Simulation summary

Crystal; Symmetry; System; Method; Remark; E_vac − E_F [eV]
RhTi₂C (11-20) surface; R-3m, rhombohedral; 5.9 Å film; HSE12; -; 3.38
Rh₄Mo (110) surface; I4/m, tetragonal; 12.8 Å film; DFT-HSE06; -; 4.49
AgBa₅ (110) surface; P4/mmm, tetragonal; 5.9 Å film; DFT-r2SCAN; -; 2.25
Pt₂W (001) surface; Cmcm, orthorhombic; 11.3 Å film; DFT-r2SCAN; -; 5.39
Cu₄ScP₂; -; film, in (11-20) orientation,, about 8 Å thick (on the ordered crystal's own axes), with Co for the outermost Cu; DFT-PBEsol; -; 4.54
Zn₂Rh₂Y (100) surface; P4/mbm, tetragonal; 18.0 Å film; DFT-r2SCAN; -; 4.36
NiHf₂Ge₂ (010) surface; C2/m, monoclinic; 7.8 Å film; DFT-HSE06; -; 4.35
KTl; -; (11-20) film, about 11 Å thick, with In for the outermost Tl; DFT-r2SCAN; -; 2.53
Ni₂BaGe (10-10) surface; P6₃/mmc, hexagonal; 3.6 Å film; DFT-HSE06; -; 3.63
In₅TaTi₆ (010) surface; Cmmm, orthorhombic; 19.7 Å film; r2SCAN+D3(BJ); -; 4.38
CaZn2Al2; P4/nmm; (110) surface, 4.1 Å film; OFR2; -; 3.56
In₃ZnSr₄ (110) surface; P4/mmm, tetragonal; 13.9 Å film; DFT-r2SCAN; -; 2.97
Pd2Te; I4/mmm; (001) surface, 12.3 Å film; DFT-PBEsol; -; 4.47
SnNi₂Ti₂ (100) surface; P4₂/mnm, tetragonal; 13.5 Å film; DFT (LDA); -; 3.96
Ag₄BaSb₂ (100) surface; P4₂/mnm, tetragonal; 12.7 Å film; DFT-r2SCAN; -; 4.21
RhNb (101) surface; P4/mmm, tetragonal; 11.4 Å film; DFT-PBEsol; doubtful: the cells may differ in a second way, such as a distortion that only some of them made, so their differences needn't come from the stated change; 4.35
ZrPdSb₂; -; film, in (100) orientation,, about 8 Å thick (on the ordered crystal's own axes), with Sn for the outermost Sb; DFT-r2SCAN; -; 4.28
Sn₂Al₃RhSc₃ (10-10) surface; P-62m, hexagonal; 18.0 Å film; DFT-r2SCAN; -; 3.79
NiAs-type aluminum phosphide (10-10) surface; P6₃/mmc, hexagonal; 15.5 Å film; DFT-HSE06; -; 6.11
CoFe₃Ta₂; -; film, in (10-10) orientation,, about 12 Å thick (on the ordered crystal's own axes); DFT-r2SCAN; doubtful; 4.41
ScZr8; -; (001) film, about 9 Å thick; rev-vdW-DF2; -; 4.01
WC-type ruthenium monoboride (11-20) surface; -; 7.1 Å film; WC; -; 4.45
SnV₂ (101) surface; I4/mmm, tetragonal; 15.2 Å film; DFT-HSE06; -; 3.46
Ga₃ZnCo₄ (110) surface; P4/mmm, tetragonal; 8.0 Å film; DFT-HSE06; doubtful; 4.44
ordered Hf₀.₅Ti₀.₅TaGe (100) surface; I4mm, tetragonal; 7.6 Å film; r2SCAN+SOC; -; 4.20
ZnPtRhSc (110) surface; F-43m, cubic; 4.4 Å film; DFT (LDA); -; 4.04
Ba3Ti2O6; I4/mmm; (101) surface, 3.9 Å film; DFT-HSE06; -; 2.42
Ir₄LaB₄ (001) surface; P4₂/n, tetragonal; 7.9 Å film; MS0; -; 4.30
Sn₂NbS₄Se₂; C2/m, monoclinic; two-dimensional crystal, 2 layers; r2SCAN+D3(BJ); -; 5.66
Ni₆Fe₅Cr (100) surface; C2/m, monoclinic; 18.2 Å film; DFT-PBEsol; doubtful; 5.13
Zn₂PdNb (110) surface; P4/mmm, tetragonal; 4.1 Å film; rMS-RPBEl; -; 4.21
ordered W₀.₅Mo₀.₅Ge (11-20) surface; P-6m2, hexagonal; 9.5 Å film; DFT-r2SCAN; -; 4.48